When Er-substituted m-phase ZrO2 (P21/c) with an Er cation fraction of 6.25% and a compensating O-vacancy fraction of 1.56% (on a (001) polar-phase template at 0% epitaxial strain, in its own energetically favored orientation, one Zr30Er2O63 quasirandom configuration) is calculated with r2SCAN+rVV10 (remark: not checked against measurements), the shortest axis of the pseudocubic unit cell is 5.075 Å, the intermediate pseudocubic lattice parameter is 5.279 Å and the longest pseudocubic lattice constant is 5.307 Å.
When an O atom (neighbours Ga at 1.84 Å (which has 4 O), In at 2.08 Å (5 O), In at 2.13 Å (5 O)) in low-density amorphous InGaZnO4 (4.75 g/cm³) (defect-free, melt-quenched sample 4) is calculated with HSE06 ΔSCF on r2SCAN geometries (remark: not checked against measurements; a learned potential made the glass), the O 1s BE shift vs. mean O BE of the defect-free film is -0.16 eV.
When a free-standing 0.9 nm thick (010) film of PtSi [Pnma] (5 atomic layers, 300 K, current along [100], by projection on atomic spheres) is calculated with r2SCAN, the proportion of the total ballistic conductance G_bal on the Pt and Si atoms of plane 1 from the top is 24.8 %, the proportion of the total ballistic conductance G_bal on the Pt and Si atoms of plane 2 from the top is 17.0 % and the proportion of the total ballistic conductance G_bal on the Pt and Si atoms of plane 3 from the top is 16.3 %.
When octafluorocyclobutane adsorbed on a free monolayer of MoS2 (molecular adsorbate, areal density 0.72 nm⁻²) is calculated with r2SCAN+rVV10, the surface distortion energy is 0.00 eV, the molecular deformation energy on adsorption is 0.00 eV, the adsorbate-surface interaction energy E_int at the adsorbed geometry is -0.34 eV and the adsorption energy contribution from nonlocal vdW correlation is -0.27 eV.
When a free-standing (011) slab of polar orthorhombic (Pca21) HfO2 with 6 cation layers (c as polar axis, positive polar surface functionalized with OH⁻ and negative one with H⁺, areal density 1 per 37 Å² each) is calculated with r2SCAN+rVV10 (remark: not checked against measurements), the relative change in interlayer spacing from the bulk value for cation layers 1 and 2 (layer 1 at the positive face of the polarisation) is -22.4 %, the relative change in interlayer spacing from the bulk value for cation layers 2 and 3 (layer 1 at the positive face of the polarisation) is 11.4 %, the relative change in interlayer spacing from the bulk value for cation layers 3 and 4 (layer 1 at the positive face of the polarisation) is -3.9 %, the relative change in interlayer spacing from the bulk value for cation layers 4 and 5 (layer 1 at the positive face of the polarisation) is 6.0 % and the relative change in interlayer spacing from the bulk value for cation layers 5 and 6 (layer 1 at the positive face of the polarisation) is -10.4 %.
When the gas-phase reaction Rh(CH2CHCHCH2)Cp → RhCp + CH2CHCHCH2 is calculated with ωB97M(2)//PBE0-D3(BJ) (remark: not checked against measurements), the molar reaction enthalpy at 298 K is 366.3 kJ/mol.
When a Ga atom (bonded to 5 O; 3.89 Å from the defect) at an O vacancy holding one H (charge +1; as H on metal; the missing O was bonded to 3 Ga; nearest metals Ga at 1.8 Å, Ga at 2.2 Å, Ga at 2.4 Å, Ga at 3.3 Å and Ga at 3.5 Å) in amorphous Ga-Zn mixed oxide with a molar Ga-to-Zn ratio of 5:1 is calculated with HSE06 on r2SCAN geometries (remark: such values missed their lab check; a learned potential made the glass), the ⁷¹Ga NMR quadrupolar coupling parameter C_Q is 11.7 MHz.
We ran ωB97X-D3(BJ) on the reactant complex (RC) for TaCl5 + (CH3)3CNH2 → Ta((CH3)3CNH)Cl4 + HCl (protolysis, gas phase) (multiplicity: singlet) and found that its entropy relative to the separated reactants at 298 K and 1 bar is -180.3 J/(mol K) and its Hirshfeld fragment charge (first reactant) is -0.23 e.
We ran binary-encounter-Bethe (BEB) theory on Hartree-Fock orbitals with an ωB97M-V threshold on gaseous SeMe(SH) (name: methyl(sulfanyl)selenium) (remark: not checked against measurements) and found that its maximum of the total ionization cross section σ_ion(E) for electron collisions is 11.2 Å² and its electron kinetic energy at the ionisation cross-section peak (E_peak) is 62 eV.
We ran optB88-vdW//rev-vdW-DF2 on BHOH(a) → BH(a) + OH(a) on the tungsten (110) surface (remark: the same calculation in rev-vdW-DF2 missed its lab check) and found that its activation energy (Ea) relative to the adsorbed reactant state is 0.91 eV.
When the band of the rock of SiH3 bonded to Si (the lower in wavenumber of 2 such; one mode per cell) at the reacting site after the step Si2H6(g) → Si2H5* + H* (at the two atoms of one dimer (bare Si and bare C)) on Si(001)-2×1 surface without adsorbates (A_cell = 2.4 nm²) is calculated with rev-vdW-DF2 (remark: not checked against measurements; the product may have lower forms), the infrared intensity I⊥ (per cell, field perpendicular to the surface plane) is 7.0 km/mol.
We ran ωB97M-V//ωB97X-D3(BJ) on the gas-phase dissociative ionization e⁻ + SCl → S + Cl⁺ + 2 e⁻ (remark: not checked against measurements) and found that its thermochemical threshold Eth(0 K) is 16.00 eV.
When an adlayer of atomic Zn on Ir(111) (1.03 nm² cell) is calculated with optB88-vdW//rev-vdW-DF2 (remark: not checked against measurements; lies above a mixture of thinner and denser layers in rev-vdW-DF2), the coverage-averaged adsorption energy at 3.9/nm², per adsorbate, negative when stable is -1.70 eV, the coverage-averaged adsorption energy at 5.8/nm², per adsorbate, negative when stable is -1.75 eV, the coverage-averaged adsorption energy at 7.8/nm², per adsorbate, negative when stable is -1.75 eV, the coverage-averaged adsorption energy at 9.7/nm², per adsorbate, negative when stable is -1.78 eV, the coverage-averaged adsorption energy at 11.6/nm², per adsorbate, negative when stable is -1.78 eV and the coverage-averaged adsorption energy at 13.6/nm², per adsorbate, negative when stable is -1.81 eV.
When substitutional Ga on the Si site in zircon-type hafnium(IV) silicate is calculated with DD-RSH-CAM (remark: this charge state isn't settled), the nearest-neighbour Ga–O distance, charge state -3 is 1.80 Å and the off-center distance of the Ga dopant, charge state -3 is 0.93 Å.
When an H atom (neighbours Ga at 1.56 Å (which has 3 O), Zn at 1.92 Å (3 O); nearest O at 2.51 and 2.71 Å) at an O vacancy holding two H (charge +1; as two H on metals; the missing O was bonded to 1 In, 1 Ga and 2 Zn; nearest metals Ga at 1.7 Å, Zn at 1.9 Å, Zn at 2.3 Å, In at 2.8 Å and Zn at 3.5 Å) in amorphous InGaZnO_x (In/Ga/Zn molar ratio 1/3/2) is calculated with LAK on r2SCAN geometries (remark: a learned potential made the glass; this form is never the stable one in HSE06), the A_iso(¹H) is 51.8 MHz, the ¹H A-tensor principal value (smallest by absolute value) is 47.9 MHz, the middle eigenvalue of the ¹H hyperfine matrix (ordered by magnitude) is 50.1 MHz and the strongest principal hyperfine coupling to the hydrogen-1 nucleus is 57.4 MHz.
When the aqueous cleavage of the Si-O bond of Si(CH3)(OH)2-OSiH3 (a cluster model of a low-k organosilicate) by HF with H3PO4 (3 further explicit waters, etchant at 1 mol/L, its parts already together, associative path) is calculated with ωB97M-V/SMD//B3LYP-D4 (remark: this method missed its lab check; the change with temperature is unreliable), the Gibbs energy of activation at 80 °C taken as the largest increase from the reactants or any preceding minimum is 83.2 kJ/mol, the decadic logarithm of the Eyring–Polanyi rate per bond in s⁻¹ at 80 °C with the pre-formed etchant complex at 1 mol dm⁻³ is 0.6, the Gibbs energy of activation at 160 °C taken as the largest increase from the reactants or any preceding minimum is 101.4 kJ/mol and the decadic logarithm of the Eyring–Polanyi rate per bond in s⁻¹ at 160 °C with the pre-formed etchant complex at 1 mol dm⁻³ is 0.7.